Computed values

We ran r2SCAN meta-GGA on Ca<sub>3</sub>ScCoO<sub>6</sub> [No. 167] and found that its lattice constant a is 9.143 Å and its lattice constant c is 10.49 Å.
When VNbO<sub>4</sub> [No. 13] is calculated with HSE06 hybrid DFT, the lattice constant a is 4.643 Å, the lattice constant b is 5.574 Å and the lattice constant c is 5.016 Å.
We ran HSE06 hybrid DFT on Cd4Hg4TeS7 [P1] and found that its volume is 26.9 Å³ per atom.
When a nickel-for-silicon substitution (NiSi) in ScZr<sub>4</sub>TiSi<sub>4</sub> [No. 83] (sublattice concentration 1/16) is calculated with HSE06 hybrid DFT, the substitution energy is 1.82 eV.
When Sn3CuAg2 [R-3c] is calculated with AM05 (remark: doubtful: it includes the strain energy of another functional's geometry), the energy of mixing from SnCu and SnAg in the P63/mmc structure is 25.53 meV/atom.
We ran DFT (PBEsol) on an iodine-for-tellurium substitution (ITe) in tin ditelluride (SnTe<sub>2</sub>) [No. 205] (sublattice concentration 1/16) and found that its substitution energy is -0.75 eV.
We ran SCAN+rVV10 on an indium-for-gallium substitution (InGa) in La<sub>5</sub>Ga<sub>2</sub> [No. 15] (sublattice concentration 1/8) (remark: doubtful: it includes the strain energy of another functional's geometry) and found that its substitution energy is -0.13 eV.
We ran TM on the (110) surface of Sr2RuH6 [Fm-3m] (5.3 Å film) (remark: doubtful: it includes the strain energy of another functional's geometry) and found that its surface energy is 0.81 J/m².
We ran HSE06 hybrid DFT on a neutral C interstitial in BaPd2Bi3 [R-3m] (24-atom cell, from the pure elements) (remark: doubtful: it includes the strain energy of another functional's geometry) and found that its defect formation energy is 5.49 eV.
We ran HSE06 hybrid DFT on a Se atom occupying a S lattice site in AgInGeS4 [I-4, no. 82] (1-in-20 replacement) and found that its lattice constant a is 5.961 Å, its lattice constant c is 9.993 Å, its mean distance from the doped site to its 3 nearest neighbours is 2.535 Å and its change in volume per atom is 0.649 %.
We ran DFT (PBEsol) on the Y<sub>8</sub>C<sub>4</sub>Bi(110) surface [No. 12] (3.5 Å thick film) and found that its surface energy is 1.14 J/m².
We ran r2SCAN+rVV10 on MgHgO2 [R-3m] and found that its calculated widest gap near the Fermi level is 2.318 eV and its calculated gap between filled and empty levels is 2.318 eV.
When the CoAg<sub>2</sub>Cu(11-20) surface [No. 160] (5.4 Å thick film) is calculated with r2SCAN meta-GGA, the mean distance to the nearest neighbour is 2.498 Å, the distance between the film's outermost nuclei is 4.330 Å and the shortest distance between two atoms is 2.247 Å.
We ran r2SCAN meta-GGA on neutral palladium on the vanadium site (Pd<sub>V</sub>) in VPd<sub>5</sub>Au<sub>2</sub> [No. 139] (32-atom simulation cell) (remark: doubtful: a missing or small moment may come from starting with too little spin, or none) and found that its density of states within about 0.4 eV of the Fermi level is 0.814 states/eV per atom.
We ran HSE06 hybrid DFT on BaEuH2Cl2 [Imma] and found that its energy of formation is -1.70 eV per atom.
When a bismuth-for-antimony substitution (BiSb) (next to 4 Ga) in GaAlAsSb [No. 156] (sublattice concentration 1/9) is calculated with HSE06 hybrid DFT (remark: doubtful), the calculated widest gap near the Fermi level is 0.249 eV.